Simulation summary

MgCN₂ (magnesium cyanamide) (space group R3̄m, no. 166) was studied in HSE06, where its computed Eg (direct) equals 5.94 eV.

Within HSE06, CoCa₃O₄ (space group I4̄3m, no. 217) is found to have a computed Eg (direct) of 4.23 eV.

Within HSE06, Cs2InGaF6 (space group Fm-3m) is found to have a computed Eg (direct) of 5.20 eV and a computed electronic band gap Eg with SOC included of 4.81 eV.

Ta₂HfO₇ (space group C2/c, no. 15) was studied in HSE06, where its computed Eg (direct) equals 5.02 eV.

Within HSE06, Zr₂ScTlSe₆ (space group P3̄1m, no. 162) is found to have a computed Eg (direct) of 2.09 eV and a computed electronic band gap Eg with SOC included of 1.17 eV.

Within HSE06, Ca₃Li₄Si₂N₆ (space group C2/m, no. 12) is found to have a computed Eg (direct) of 4.03 eV.

SnCd₂GeN₄ (space group I4̄, no. 82) was studied in HSE06, where its computed Eg (direct) equals 1.24 eV and its computed electronic band gap Eg with SOC included equals 1.24 eV.

Within r2SCAN+U, NiNd₂O₄ (space group I4/mmm, no. 139) (remark: 4f levels left out) is found to have a computed Eg (direct) of 2.26 eV.

SnSi9 (space group P2/c) was studied in HSE06, where its computed Eg (direct) equals 0.94 eV and its computed electronic band gap Eg with SOC included equals 0.90 eV.

Within HSE06, MgPb₂TeO₆ (space group R3, no. 146) is found to have a computed Eg (direct) of 4.38 eV.

Within HSE06, Rb4P3 (space group Cmcm) is found to have a computed Eg (direct) of 0.79 eV.

ZnCdMg₂Se₄ (space group I4̄2m, no. 121) was studied in HSE06, where its computed Eg (direct) equals 2.72 eV.